Formula & Symmetry & System & Functional & Result \\
\hline
Na$_{2}$MgSnTe$_{4}$ & P2/m & - & r²SCAN & density of states within about 0.2 eV of the Fermi level 0.288 states/eV per atom \\
TaRh$_{3}$ & P6$_{3}$/mmc & - & DFT-LDA & density of states within about 0.2 eV of the Fermi level 0.622 states/eV per atom \\
L12 PdCu$_{3}$ & - & - & LAK & density of states within about 0.2 eV of the Fermi level 0.355 states/eV per atom; mean Fermi velocity 7.537 10⁵ m/s \\
NbPtAg$_{4}$ & F$\bar{4}$3m & - & GGA-PBEsol & density of states within about 0.2 eV of the Fermi level 0.703 states/eV per atom \\
Ru$_{2}$Cu & R32 & - & optB88-vdW & density of states within about 0.2 eV of the Fermi level 1.356 states/eV per atom \\
WMoRuPt & Pmmm & with the lattice vectors of NbMoRuPt & HSE12s+SOC & density of states within about 0.2 eV of the Fermi level 0.449 states/eV per atom; mean Fermi velocity 6.806 10⁵ m/s \\
SnHg$_{4}$Se$_{2}$Te$_{3}$ & R3m & with the lattice vectors of SnPb$_{4}$Se$_{2}$Te$_{3}$ & r²SCAN & density of states within about 0.2 eV of the Fermi level 0.196 states/eV per atom \\
KBaRu2O6 & Pmmm & on the lattice of KBaTi2O6 & HSE & density of states within about 0.2 eV of the Fermi level 0.075 states/eV per atom; spin polarisation near the Fermi level -99.72 %; largest spin moment on one atom 1.646 μB \\